r2SCAN+rVV10 predicts that Bi1 Na2 Rb4 Sb1 in P-6m2 has a mean atomic volume of 41 Å3/atom.

r2SCAN+rVV10 predicts that C9H18Cu2N7 in P-1 has a mean atomic volume of 9 Å3/atom.

r2SCAN predicts that Mn3 Nb2 Ti1 in P4/mmm has a mean atomic volume of 14 Å3/atom.

r2SCAN+rVV10 predicts that Be1 Ga2 I4 in Cm has a mean atomic volume of 34 Å3/atom.

r2SCAN+rVV10 predicts that Br6 Li1 Na1 Pb2 in R3 has a mean atomic volume of 31 Å3/atom.

r2SCAN gives Ga3 Sb1 V12 in Pmmm a mean atomic volume of 14 Å3/atom.

r2SCAN predicts that Mn1 Ni5 Se1 in P4/mmm has a mean atomic volume of 12 Å3/atom.

r2SCAN+rVV10 gives CdSb2H4F16 in P-1 a mean atomic volume of 12 Å3/atom.

r2SCAN+rVV10 gives CaGa2Te4 in I-4 a mean atomic volume of 33 Å3/atom.

r2SCAN predicts that Ba2Ni4Ga3Ge in P-4m2 has a mean atomic volume of 20 Å3/atom.

r2SCAN predicts that Al2 Au4 Sr1 in I4/mmm has a mean atomic volume of 19 Å3/atom.

r2SCAN predicts that Ag1 Sc2 Si3 in Fmmm has a mean atomic volume of 18 Å3/atom.